First-principles data

At the r²SCAN level, Sc$_4$CTe$_2$S in No. 10 shows a worst-axis ρ$_{0λ}$ of 73.5 ×10⁻¹⁶ Ω m². According to r²SCAN, EuFe$_4$Al$_8$ in No. 139 has a number of 3p electrons per aluminum atom in filled states of 2.2 and an E$_F$-referenced center of mass of the occupied Al 3p partial DOS of -3.69 eV. At the r2SCAN+rVV10 shifted to the HSE06 gap level, C$_{11}$H$_{10}$MoNO$_4$Pt in No. 2 shows a refractive index in the long-wavelength limit of 2.15, an electronic part of the relative permittivity (ε$_{el}$) of 4.63, an optical constant n at 589 nm of 2.41, a double refraction at long wavelengths of 0.285, a birefringence value (Δn) at λ = 589 nm of 0.664 and a photon energy at which the direct absorption coefficient reaches 1 μm⁻¹ of 2.46 eV. At the r²SCAN level, Y$_2$ZrIn in No. 123 shows an interband ε$_2$ at 3 eV of 9.6 and an interband ε$_2$ at 5 eV of 6.7. According to r²SCAN, RbNiH3 in P63/mmc has an electron density-of-states effective mass of 2.1 m₀, an effective conduction band density of states (300 K) of 7.8e+19 per cm³, an energy difference from the first conduction band to the next with the same spin of 0.00 eV, a m$_h$* of 1.6 m₀, a hole DOS mass m$_{dh}$ of 6.9 m₀ and a N$_v$ at 300 K of 4.5e+20 per cm³. At the HSE level, NaAmIrH$_6$ in No. 216 shows a computed bandgap of 1.22 eV. At the HSE level, Pb2MnCl6 in P42/mnm shows a computed E$_g$^dir of 4.38 eV and a computed energy gap including spin-orbit interaction of 3.70 eV. At the r²SCAN level, Y$_3$Zr$_3$NiTe$_2$ in No. 189 shows a worst-axis ρ$_{0λ}$ of 52.3 ×10⁻¹⁶ Ω m². At the r2SCAN+SOC level, MgTcBr$_6$ in No. 162 shows a magnetocrystalline anisotropy constant of 0.065 MJ/m³ and a magnetocrystalline energy of 0.095 meV per magnetic atom. At the r2SCAN shifted to the HSE06 gap level, Bi$_2$ZnO$_4$ in No. 135 shows a photon energy at which the direct absorption coefficient reaches 1 μm⁻¹ of 3.62 eV, a computed absorption edge offset above E$_g$ of 0.04 eV, a photon energy at which the direct absorption coefficient reaches 10 μm⁻¹ of 4.22 eV, a direct absorption coefficient at 589 nm of 0.00 per μm and an ideal PCE at 0.5 μm absorber thickness (direct transitions only) of 0.7 %. At the r²SCAN level, hcp Pb in P63/mmc shows a DOS at the Fermi level (SOC included) of 0.64 per eV per atom. According to r2SCAN+U, NiTeO$_4$ in No. 74 has a heat of formation of -1.05 eV/atom.